Simulation summary

formula	symmetry	case	functional	remark	result
MoGa₂O₆	P4₂/mnm, #136	Oᵢ defect	r²SCAN	-	binding energy of one added O atom -2.02 eV; volume that one added O atom takes up 13.4 Å³; change of the cell's net moment with one O atom added 0.00 μB
MgSc₂O	R3̄m, #166	Oᵢ defect	r²SCAN	-	binding energy of one added O atom 5.48 eV; volume that one added O atom takes up 7.0 Å³; change of the cell's net moment with one O atom added 0.00 μB
Ni₅La₉O₁₉	Fmm2, #42	Oᵢ defect	r²SCAN+U	-	binding energy of one added O atom 1.00 eV; volume that one added O atom takes up -7.7 Å³; change of the cell's net moment with one O atom added 2 μB; size of the change of volume on adding one O atom 7.67 Å³
ordered W₀.₆₈₇₅Mo₀.₃₁₂₅	Pm, #6	Oᵢ defect	r²SCAN	-	binding energy of one added O atom -0.17 eV; volume that one added O atom takes up 8.5 Å³; change of the cell's net moment with one O atom added 0.00 μB
Ni₈LaSrB₂	P6/mmm, #191	Oᵢ defect	LDA	-	binding energy of one added O atom 2.09 eV; volume that one added O atom takes up 8.0 Å³; change of the cell's net moment with one O atom added 0.00 μB
SmCsSiS₄	P2₁2₁2₁, #19	Oᵢ defect	r²SCAN+rVV10	with the framework broken	binding energy of one added O atom 1.35 eV
Zr₅HfN₃	Cmmm, #65	Oᵢ defect	r²SCAN	-	binding energy of one added O atom 5.02 eV; volume that one added O atom takes up -2.3 Å³; change of the cell's net moment with one O atom added 0.00 μB
Au₂Mg₄Ca	P4₂/mnm, #136	Oᵢ defect	r²SCAN	-	binding energy of one added O atom 4.27 eV; volume that one added O atom takes up 8.1 Å³; change of the cell's net moment with one O atom added 0.00 μB
BeHg₃Te₄	P4̄3m, #215	Oᵢ defect	r²SCAN+rVV10	-	binding energy of one added O atom 1.65 eV; volume that one added O atom takes up 9.8 Å³; change of the cell's net moment with one O atom added 0.00 μB
FeCo₂O₄	Imma, #74	Oᵢ defect	r²SCAN+U	-	binding energy of one added O atom -1.38 eV; volume that one added O atom takes up 8.4 Å³; change of the cell's net moment with one O atom added 0.00 μB; size of the change of volume on adding one O atom 8.36 Å³
SrMg8Ga4	I4/mmm	interstitial O	BEEF-vdW	-	binding energy of one added O atom 4.86 eV; volume that one added O atom takes up -7.6 Å³; change of the cell's net moment with one O atom added 0.00 μB
Y₂Ba₂O₅	C2/m, #12	Oᵢ defect	r²SCAN	-	binding energy of one added O atom -0.02 eV; volume that one added O atom takes up 7.3 Å³; change of the cell's net moment with one O atom added 0.00 μB
InAlO2	R-3m	interstitial O	r²SCAN	-	binding energy of one added O atom 0.43 eV; volume that one added O atom takes up 10.6 Å³; change of the cell's net moment with one O atom added 0.00 μB
Cu₄CaP₂	P4₂/mnm, #136	Oᵢ defect	r²SCAN	-	binding energy of one added O atom 1.51 eV; volume that one added O atom takes up 11.5 Å³; change of the cell's net moment with one O atom added 0.00 μB
Ni₂Co	Immm, #71	Oᵢ defect	r²SCAN	-	binding energy of one added O atom -0.20 eV; volume that one added O atom takes up 10.0 Å³; change of the cell's net moment with one O atom added 0.88 μB